Calculated properties

Holes in Cu2CdGeTe2S2 in Fmm2 was studied in r²SCAN with spin–orbit coupling (remark: The undoped crystal's own electrons and holes change the coefficient by 10 μV/K or more up to 10¹⁸ per cm³ at 300 K, up to 10¹⁹ at 600 K and up to 10²⁰ at 900 K, and the second set's often at heavier doping and lower temperature too. Those values, of which some even have their sign reversed, hang on the gap, and on giving electrons and holes the same relaxation time. r2SCAN usually makes a gap too narrow. HSE06 gives these bands a gap of 0.72 eV), where its maximum PF/τ at 300 K equals 17 ×10¹⁰ W/(m K² s), its maximum PF/τ at 600 K equals 41 ×10¹⁰ W/(m K² s) and its maximum PF/τ at 900 K equals 59 ×10¹⁰ W/(m K² s).

Within r²SCAN with spin–orbit coupling, holes in orthorhombic Ba2SeTe in Pmmn is found to have a max. power factor/τ (Seebeck magnitude ≥ 100 μV/K, T = 300 K) of 8.8 ×10¹⁰ W/(m K² s).

Within HSE06 with spin–orbit coupling, n-type conduction in trigonal Ba3P2S8 in P-3m1 is found to have a max. power factor/τ (Seebeck magnitude ≥ 100 μV/K, T = 300 K) of 3.6 ×10¹⁰ W/(m K² s).

Within HSE06 with spin–orbit coupling, holes in wurtzite-derived Mg2N3Sb is found to have a maximum PF/τ at 300 K of 7.4 ×10¹⁰ W/(m K² s), a maximum PF/τ at 600 K of 22 ×10¹⁰ W/(m K² s) and a maximum PF/τ at 900 K of 36 ×10¹⁰ W/(m K² s).

Within HSE06 with spin–orbit coupling, holes in Pb(OH)Br in Pnma is found to have a maximum PF/τ at 300 K of 14 ×10¹⁰ W/(m K² s), a maximum PF/τ at 600 K of 25 ×10¹⁰ W/(m K² s) and a maximum PF/τ at 900 K of 31 ×10¹⁰ W/(m K² s).

Within r²SCAN with spin–orbit coupling, n-type conduction in tetragonal Ag2GeMgTe4 in I-42m (remark: The undoped crystal's own electrons and holes change the coefficient by 10 μV/K or more up to 10¹⁹ per cm³ at 600 K and up to 10²⁰ at 900 K, and the second set's often at heavier doping and lower temperature too. Those values hang on the gap, and on giving electrons and holes the same relaxation time. r2SCAN usually makes a gap too narrow. HSE06 gives these bands a gap of 0.60 eV) is found to have a maximum PF/τ at 300 K of 5.0 ×10¹⁰ W/(m K² s), a maximum PF/τ at 600 K of 14 ×10¹⁰ W/(m K² s) and a maximum PF/τ at 900 K of 25 ×10¹⁰ W/(m K² s).

Holes in triclinic Br3H3NSc in P-1 was studied in HSE06 with spin–orbit coupling, where its maximum PF/τ at 300 K equals 6.7 ×10¹⁰ W/(m K² s), its maximum PF/τ at 600 K equals 11 ×10¹⁰ W/(m K² s) and its maximum PF/τ at 900 K equals 14 ×10¹⁰ W/(m K² s).

Holes in antifluorite Rb2S in Fm-3m was studied in r²SCAN with spin–orbit coupling, where its maximum PF/τ at 300 K equals 29 ×10¹⁰ W/(m K² s), its maximum PF/τ at 600 K equals 36 ×10¹⁰ W/(m K² s) and its maximum PF/τ at 900 K equals 35 ×10¹⁰ W/(m K² s).

Holes in monoclinic BMgNaO3 in C2/c was studied in r²SCAN with spin–orbit coupling, where its maximum PF/τ at 300 K equals 12 ×10¹⁰ W/(m K² s), its maximum PF/τ at 600 K equals 32 ×10¹⁰ W/(m K² s) and its maximum PF/τ at 900 K equals 47 ×10¹⁰ W/(m K² s).

Within r²SCAN with spin–orbit coupling, electrons in KSc2F7 in Cmmm is found to have a maximum PF/τ at 300 K of 9.3 ×10¹⁰ W/(m K² s), a maximum PF/τ at 600 K of 23 ×10¹⁰ W/(m K² s) and a maximum PF/τ at 900 K of 36 ×10¹⁰ W/(m K² s).

Within HSE06 with spin–orbit coupling, holes in monoclinic Ba2Ca3SrTe6 in C2/m is found to have a maximum PF/τ at 300 K of 5.1 ×10¹⁰ W/(m K² s), a maximum PF/τ at 600 K of 14 ×10¹⁰ W/(m K² s) and a maximum PF/τ at 900 K of 24 ×10¹⁰ W/(m K² s).

Within r²SCAN with spin–orbit coupling, holes in wurtzite BeSe in P63mc is found to have a maximum PF/τ at 300 K of 5.2 ×10¹⁰ W/(m K² s), a maximum PF/τ at 600 K of 17 ×10¹⁰ W/(m K² s) and a maximum PF/τ at 900 K of 33 ×10¹⁰ W/(m K² s).